Computed values

We ran BLYP on Pb2SSe (R-3m, no. 166) (initially R-3m) and found that its enthalpy of formation is -0.7 eV/atom.